DFT results

Q: What does r2SCAN+rVV10 give for Ba2OTe [Cmcm, No. 63]?
A: The formation enthalpy is -2.43 eV per atom.